Simulation summary

Formula  System  Functional  C33 [GPa]  C44 [GPa]  ΔE relative to the WZ phase [meV per atom]  ν_H  Longitudinal wave speed c_L in a polycrystal [km/s]  Transverse wave speed c_T in a polycrystalline solid [km/s]
wurtzite cadmium monoxide  Cmc2₁ starting structure  DFT-r2SCAN  94.15  19.02  0.000  0.427  4.335  1.547